compound & space group & system & method & remark & result \\
\hline
tetragonal RhIr3P2 & I41md & - & r2SCAN & - & K0 288 GPa \\
orthorhombic LaWN3 (110) surface & Pca21 & - & r2SCAN & perhaps lowered by a distortion & surface energy 1.4 J/m² \\
trigonal Ac4TeSeS4 & P-3m1 & Br incorporated on the S sublattice (BrS) & a hydrogen-like model (on r2SCAN+rVV10's band mass) & a hydrogen-like estimate & min(ET − EV, EC − ET) for the deepest defect level in HSE06 0.04 eV; Br donor level below the conduction band minimum (HSE06) 0.04 eV \\
rhombohedral La2Ru3Os & R-3m & - & r2SCAN & - & net spin moment 0.0 μ_B/atom \\